{"formula": "β-ZrF4(100)", "case": "top Zr atom (originally bonded to 6 F) carrying 1 C2H5 (the surface has 1 F fewer), 1.54 nm² cell", "xc": "r2SCAN+rVV10", "Bader charge of the Zr atom [e]": 2.65, "total Bader charge of the ligands [e]": -0.32, "outward displacement of the Zr atom [Å]": 0.01, "length of the Zr atom's shortest bond to the surface [Å]": 2.03, "number of the Zr atom's remaining bonds to the surface": 5}
{"formula": "alpha-trisilicon tetranitride", "sg": "P31c", "case": "substitutional Zr on the Si site, 6c site, 4-fold coordinated by nitrogen, average site–N distance 1.74 Å", "xc": "DFT-r2SCAN", "Bader charge of the Zr atom (defect charge 0) [e]": 2.39, "Bader charge of the Zr atom (defect charge -1) [e]": 2.06, "Bader charge of the Zr atom (defect charge -3) [e]": 1.84, "Bader charge of the Zr atom (defect charge -4) [e]": 2.02}
{"formula": "ZrF4 in amorphous form", "case": "top Zr atom (originally bonded to 6 F) carrying 2 hfac (the surface has 2 F fewer), A = 1.39 nm² per surface cell", "xc": "r2SCAN+rVV10", "remark": "crowded by its periodic images; one site of one small amorphous model", "Bader charge of the Zr atom [e]": 2.89, "total Bader charge of the ligands [e]": -1.27, "outward displacement of the Zr atom [Å]": -0.04, "length of the Zr atom's shortest bond to the surface [Å]": 2.09, "number of the Zr atom's remaining bonds to the surface": 5}
{"formula": "Zr_W defect in a free-standing 2H-WTe2 monolayer", "xc": "DFT-HSE06", "remark": "such sites, shapes and spins missed their lab check", "Bader charge of the Zr atom (charge -1) [e]": 1.59, "net spin moment (charge -2) [μB]": 0.0, "distance from the Zr atom to its nearest neighbour, Te (charge -2) [Å]": 2.83, "Bader charge of the Zr atom (charge -2) [e]": 1.57}
{"formula": "bare monoclinic ZrO2(-111)", "case": "top Zr atom (originally bonded to 6 O) carrying 2 OCH3 (the surface has 2 H on its O atoms), 1.33 nm² cell", "xc": "r2SCAN+rVV10", "Bader charge of the Zr atom [e]": 2.69, "total Bader charge of the ligands [e]": -1.42, "outward displacement of the Zr atom [Å]": 0.00, "length of the Zr atom's shortest bond to the surface [Å]": 2.01, "number of the Zr atom's remaining bonds to the surface": 5}
{"formula": "zinc-blende GaAs", "sg": "F-43m", "case": "Zr on Ga's site", "xc": "DFT-r2SCAN", "Bader charge of the Zr atom (defect charge +1) [e]": 1.78, "Bader charge of the Zr atom (defect charge 0) [e]": 1.58}